First-principles data

Compound; Symmetry; Case; Functional; Remark; Result
amorphous Ga-Zn oxide (Ga:Zn = 1:1); -; "Ga atom (bonded to 4 O; 2.50 Å from the defect) at interstitial H (charge -1; as a hydroxyl; nearest metals Zn at 2.5 Å, Ga at 2.5 Å, Zn at 2.5 Å, Ga at 2.6 Å and Ga at 3.0 Å)"; LAK on r²SCAN geometries; "such values missed their lab check; a learned potential made the glass; metals trap two of the electrons; includes a lasting rearrangement of the glass"; quadrupole coupling C_Q of ⁷¹Ga 17.4 MHz
silicon dangling bond back-bonded to three O atoms with an Cl atom added, near the interface of SiO₂ on silicon(001) (model 2); -; 2.6 Å into the a-SiO₂ from interface 1; HSE06; "one site in one model; shallow levels aren't counted; a lower structure may be missing"; stable charge across the gap of Si 0.00 e
zinc-blende gallium arsenide; F4̄3m, #216; Ga-site B paired with antisite As on the Ga sublattice (B(Ga)–As(Ga)), minimum-energy configuration at every charge state; HSE06; -; "lowest principal value of the elastic dipole (positive if it expands the crystal) (charge +2, Fermi level at the valence band top) -7.3 eV; middle principal value of the elastic dipole (positive if it expands the crystal) (charge +2, Fermi level at the valence band top) -7.1 eV; highest principal value of the elastic dipole (positive if it expands the crystal) (charge +2, Fermi level at the valence band top) -6.7 eV"
ScAl; Pm3̄m, #221; free-standing [100] nanowire (d = 1.32 nm), 24 atoms per unit cell, composition Al₁₂Sc₁₂, T = 300 K, transport along the wire axis; r2SCAN; "not checked against measurements; magnetic here, unlike the bulk, perhaps spuriously"; "ballistic conductance (Fermi level shifted by -0.2 eV) 8.50 G₀; ballistic conductance (Fermi level shifted by -0.1 eV) 7.65 G₀; ballistic conductance (Fermi level shifted by +0.1 eV) 8.57 G₀; ballistic conductance (Fermi level shifted by +0.2 eV) 8.34 G₀"
an extra Ti atom in amorphous Cu50Zr50; -; relaxed from the largest voids, mean over sites; RPBE on r²SCAN geometries; "the same calculation in r2SCAN missed its lab check; a learned potential made the glass; single hops understate the barrier to diffusion"; barrier of the easiest single hop 0.64 eV
gallium phosphide; F4̄3m, #216; P primary knock-on atom (PKA), single 11.9 eV recoil event, 4 Ga nearest neighbours, 144-atom supercell at 0 K, initial velocity ~3° from [111] and 68° from the vector to one of those neighbours, aimed to miss the Ga atom 4.0 Å ahead by 2.0 Å; r²SCAN molecular dynamics; -; "potential energy over the perfect crystal's (at 3.93 fs) 0.55 eV; potential energy over the perfect crystal's (at 5.27 fs) 0.88 eV; potential energy over the perfect crystal's (at 8 fs) 1.59 eV; potential energy over the perfect crystal's (at 12.29 fs) 2.56 eV; potential energy over the perfect crystal's (at 18.35 fs) 3.77 eV; potential energy over the perfect crystal's (at 26.82 fs) 6.20 eV"
amorphous oxide with a metal composition of In:Ga:Zn = 1:4:1; -; "O atom (bonded to 1 In, 1 Ga and 1 Zn; 2.87 Å from the defect) at interstitial H (charge -1; as H on metal; nearest metals Ga at 1.7 Å, Ga at 1.8 Å, Ga at 2.7 Å, Ga at 2.9 Å and Zn at 3.2 Å)"; LAK on r²SCAN geometries; "such values missed their lab check; a learned potential made the glass; usually not the lowest form at this charge"; quadrupole coupling C_Q of ¹⁷O 4.68 MHz
one adsorbed Ru atom on a (111)-oriented Pt substrate compressed by 3% along both in-plane directions; -; -; transition-state theory on PBEsol with r²SCAN+rVV10's prefactor; "not checked against measurements; only a scale, as the barrier is under 3 kT"; rate per path of hopping in the easiest direction (400 °C) 1.3e+11 s⁻¹
Ga in place of one Ti atom 5.1 Å below the Si/Ti-terminated TiSi(210) surface; -; axes b < c < a; r²SCAN+rVV10 on rescaled rev-vdW-DF2 geometries; the same calculation in rev-vdW-DF2 missed its lab check on pure metals; substitution energy (Ga taken from gaseous GaH3 minus 3/2 H2, Ti returned to solid Ti) 2.26 eV
A-type lanthanum oxide; -; O vacancy paired with La-site Zr (V(O)–Zr(La)), minimum-energy configuration at every charge state; DD-r²SCAN; not checked against measurements; "relaxation volume (charge +2, Fermi level at the valence band top) -8.1 Å³; relaxation volume (charge +2, Fermi level at the conduction band bottom) -7.1 Å³"
adsorbate-free W (110) facet; -; C atom (bonded to 3 H and C) of intact adsorbed BuNH2, θ = 0.88 nm⁻²; PBEsol ΔSCF on r²SCAN+rVV10 geometries; "its lab check passed, but had no case like this; the hole is probably overscreened in this small cell"; core-level C 1s binding energy (from the Fermi level, calibrated to one measured line) 284.78 eV
intermediate in the gas-phase exchange of ligands between Pt(CH₂CHCH₂)₂ and GeH₄ to give PtH(CH₂CHCH₂) and GeH₃CH₂CHCH₂; -; singlet, containing the reactant's Pt–C bond and the product's Pt–H bond but no other reacting bond; ωB97X-D3(BJ); -; "Ge-C distance (bond that the reaction forms) 3.28 Å; Ge-C Mayer bond order (bond that the reaction forms) 0.00"